DFT results

Q: What does PBE0-D3(BJ) give for gaseous Ru(CH2CHCHCH2)(PhEt) (PhEt: ethylbenzene)?
A: The permanent dipole moment is 2.28 D, the E(HOMO) is -5.34 eV, the calculated ΔE_HOMO-LUMO is 5.08 eV, the ZPVE is 649.3 kJ mol⁻¹ and the molar entropy in the standard state at 298 K is 460 J/(mol K).

Q: What does ωB97M-V without VV10//ωB97X-D3(BJ) give for gaseous Re(OH)4 (name: tetrahydroxorhenium)?
A: The molecular dipole moment is 0.00 D.

Q: What does scalar-relativistic r2SCAN give for an isolated neutral Ge–Ru atom pair (μ < 0 if Ru is δ−, lowest-energy electronic solution found)?
A: The electric dipole moment μ(r = 1.3 Å) is 0.66 D, the electric dipole moment μ(r = 1.4 Å) is 0.69 D, the electric dipole moment μ(r = 1.5 Å) is -0.33 D, the electric dipole moment μ(r = 1.6 Å) is 0.15 D, the electric dipole moment μ(r = 1.8 Å) is 0.81 D and the electric dipole moment μ(r = 2 Å) is 1.09 D.

Q: What does ωB97M-V without VV10//ωB97X-D3(BJ) give for gaseous MoCl3I (name: trichloroiodomolybdenum)?
A: The molecular dipole moment is 0.23 D.

Task: estimate the ωB97M-V without VV10//ωB97X-D3(BJ) result for gaseous SiFI2 (name: fluorodiiodosilyl radical).
Answer: molecular dipole moment 0.81 D

Q: What does scalar-relativistic r2SCAN give for an isolated neutral Fe–Bi atom pair (μ < 0 if Bi is δ−, lowest-energy electronic solution found)?
A: The electric dipole moment μ(r = 1.4 Å) is 0.49 D, the electric dipole moment μ(r = 1.5 Å) is 0.10 D, the electric dipole moment μ(r = 1.6 Å) is -0.67 D, the electric dipole moment μ(r = 1.8 Å) is -1.07 D, the electric dipole moment μ(r = 2 Å) is -2.17 D and the electric dipole moment μ(r = 2.2 Å) is -2.47 D.

Task: estimate the scalar-relativistic r2SCAN result for an isolated neutral Zr–Os atom pair (μ < 0 if Os is δ−, lowest-energy electronic solution found).
Answer: electric dipole moment μ(r = 0.35 Å) -1.20 D, electric dipole moment μ(r = 0.4 Å) -3.73 D, electric dipole moment μ(r = 0.45 Å) -3.47 D, electric dipole moment μ(r = 0.5 Å) -1.25 D, electric dipole moment μ(r = 0.6 Å) -3.33 D and electric dipole moment μ(r = 0.7 Å) -5.13 D

Q: What does ωB97M-V without VV10//ωB97X-D3(BJ) give for gaseous WO2(OH)2 (name: dihydroxodioxotungsten)?
A: The molecular dipole moment is 2.96 D.

Q: What does rev-vdW-DF2 give for gaseous W(C11H19N2)2(NtBu)2 (C11H19N2 has SMILES CC(C)(C)c1cc(C(C)(C)C)[n-]n1) (from the crystal with space group P21/c, 4 formula units per primitive cell)?
A: The molecular dipole moment is 0.28 D and the mean distance between bonded tungsten and nitrogen atoms is 2.051 angstrom.

Q: What does PBE0-D3(BJ) give for gaseous TiCpEt3?
A: The dipole moment μ is 0.48 D, the orbital energy of the HOMO is -6.73 eV, the calculated E_gap (HOMO-LUMO) is 5.59 eV, the E_ZPE is 723.7 kJ mol⁻¹, the molar entropy under standard conditions of pressure, 298 K is 532 J/(mol K) and the harmonic vibrational frequency of the most intense IR band is 3021 cm-1.

Task: estimate the ωB97M-V without VV10//ωB97X-D3(BJ) result for gaseous BF(OH) (name: fluoro(hydroxo)boron).
Answer: molecular dipole moment 2.08 D

Task: estimate the ωB97X-D3(BJ) result for gaseous Pt(CH2CHCH2)(HCOO).
Answer: molecular dipole moment 2.29 D

Task: estimate the PBE0-D3(BJ) result for gaseous TiMeCl3.
Answer: dipole moment μ 1.54 D, orbital energy of the HOMO -8.95 eV, calculated E_gap (HOMO-LUMO) 5.88 eV, E_ZPE 102.2 kJ mol⁻¹, molar entropy under standard conditions of pressure, 298 K 374 J/(mol K) and harmonic vibrational frequency of the most intense IR band 564 cm-1

Task: estimate the PBE0-D3(BJ) result for gaseous Pt(CH3)2(CO)2.
Answer: permanent dipole moment 0.98 D, E(HOMO) -7.71 eV, calculated ΔE_HOMO-LUMO 5.66 eV, ZPVE 236.0 kJ mol⁻¹ and molar entropy in the standard state at 298 K 414 J/(mol K)

Task: estimate the PBE0-D3(BJ) result for gaseous [GaHCl2]2.
Answer: dipole moment μ 0.03 D, orbital energy of the HOMO -9.08 eV, calculated E_gap (HOMO-LUMO) 7.80 eV, E_ZPE 53.6 kJ mol⁻¹, molar entropy under standard conditions of pressure, 298 K 431 J/(mol K) and harmonic vibrational frequency of the most intense IR band 275 cm-1

Task: estimate the ωB97M-V without VV10//ωB97X-D3(BJ) result for gaseous SiEt2Cl (name: chlorodiethylsilicon).
Answer: molecular dipole moment 2.11 D

Q: What does PBE0-D3(BJ) give for gaseous Mo(PhEt)2 (PhEt: ethylbenzene)?
A: The dipole moment μ is 0.44 D, the orbital energy of the HOMO is -4.02 eV, the calculated E_gap (HOMO-LUMO) is 3.52 eV, the E_ZPE is 830.8 kJ mol⁻¹, the molar entropy under standard conditions of pressure, 298 K is 514 J/(mol K) and the harmonic vibrational frequency of the most intense IR band is 384 cm-1.

Task: estimate the ωB97X-D3(BJ) result for gaseous Ru(cyclo[NSiH2NHSiH2])Cp(CO)2.
Answer: molecular dipole moment 4.02 D

Task: estimate the scalar-relativistic r2SCAN result for an isolated neutral Ar–Rb atom pair (μ < 0 if Rb is δ−, lowest-energy electronic solution found).
Answer: electric dipole moment μ(r = 1.8 Å) 0.03 D, electric dipole moment μ(r = 2 Å) -0.41 D, electric dipole moment μ(r = 2.2 Å) -0.99 D, electric dipole moment μ(r = 2.4 Å) -1.46 D, electric dipole moment μ(r = 2.6 Å) -1.75 D and electric dipole moment μ(r = 2.8 Å) -1.87 D

Q: What does PBE0-D3(BJ) give for gaseous ZnMe2(C2H4)?
A: The dipole moment μ is 0.73 D, the orbital energy of the HOMO is -7.01 eV, the calculated E_gap (HOMO-LUMO) is 6.47 eV, the E_ZPE is 321.5 kJ mol⁻¹, the molar entropy under standard conditions of pressure, 298 K is 428 J/(mol K) and the harmonic vibrational frequency of the most intense IR band is 990 cm-1.

Task: estimate the PBE0-D3(BJ) result for gaseous Ru(CO)4(PH3).
Answer: dipole moment μ 3.51 D, orbital energy of the HOMO -6.35 eV, calculated E_gap (HOMO-LUMO) 5.04 eV, E_ZPE 160.1 kJ mol⁻¹, molar entropy under standard conditions of pressure, 298 K 472 J/(mol K) and harmonic vibrational frequency of the most intense IR band 2108 cm-1

Task: estimate the ωB97X-D3(BJ) result for gaseous W(SiH3)Br4.
Answer: molecular dipole moment 1.31 D

Q: What does PBE0-D3(BJ) give for gaseous Si(NH2)3(NMe2)?
A: The dipole moment μ is 0.60 D, the orbital energy of the HOMO is -5.98 eV, the calculated E_gap (HOMO-LUMO) is 5.68 eV, the E_ZPE is 428.6 kJ mol⁻¹, the molar entropy under standard conditions of pressure, 298 K is 406 J/(mol K) and the harmonic vibrational frequency of the most intense IR band is 927 cm-1.

Task: estimate the ωB97M-V without VV10//ωB97X-D3(BJ) result for gaseous AlMe(NMe3) (name: methyl(trimethylamine)aluminium).
Answer: molecular dipole moment 4.76 D

Task: estimate the PBE0-D3(BJ) result for gaseous HfCl4(OH2).
Answer: dipole moment μ 4.49 D, orbital energy of the HOMO -9.04 eV, calculated E_gap (HOMO-LUMO) 7.16 eV, E_ZPE 78.3 kJ mol⁻¹, molar entropy under standard conditions of pressure, 298 K 436 J/(mol K) and harmonic vibrational frequency of the most intense IR band 422 cm-1

Q: What does ωB97M-V without VV10//ωB97X-D3(BJ) give for gaseous HfCpMe (name: (cyclopentadienyl)(methyl)hafnium) (remark: spin-contaminated)?
A: The molecular dipole moment is 1.82 D.

Task: estimate the ωB97M-V without VV10//ωB97X-D3(BJ) result for gaseous Mo(O)HCl (name: chlorohydridooxomolybdenum).
Answer: molecular dipole moment 0.42 D

Q: What does PBE0-D3(BJ) give for gaseous SiBr2?
A: The permanent dipole moment is 0.83 D, the E(HOMO) is -7.54 eV, the calculated ΔE_HOMO-LUMO is 4.48 eV, the ZPVE is 5.6 kJ mol⁻¹ and the molar entropy in the standard state at 298 K is 305 J/(mol K).

Task: estimate the ωB97M-V without VV10//ωB97X-D3(BJ) result for gaseous SnMe(OH) (name: hydroxo(methyl)tin).
Answer: molecular dipole moment 1.57 D

Task: estimate the PBE0-D3(BJ) result for gaseous As(vinyl)Cl2.
Answer: dipole moment μ 2.95 D, orbital energy of the HOMO -7.89 eV, calculated E_gap (HOMO-LUMO) 6.22 eV, E_ZPE 118.0 kJ mol⁻¹, molar entropy under standard conditions of pressure, 298 K 358 J/(mol K) and harmonic vibrational frequency of the most intense IR band 384 cm-1

Task: estimate the rev-vdW-DF2 result for gaseous Ga(py)Cl3 (from the crystal with space group P21/c, 4 formula units per primitive cell).
Answer: molecular dipole moment 9.02 D, mean distance between bonded gallium and chlorine atoms 2.166 angstrom and mean distance between bonded gallium and nitrogen atoms 2.050 angstrom

Q: What does PBE0-D3(BJ) give for gaseous YCl2(OMe)?
A: The dipole moment μ is 3.21 D, the orbital energy of the HOMO is -8.36 eV, the calculated E_gap (HOMO-LUMO) is 6.07 eV, the E_ZPE is 113.1 kJ mol⁻¹, the molar entropy under standard conditions of pressure, 298 K is 405 J/(mol K) and the harmonic vibrational frequency of the most intense IR band is 1201 cm-1.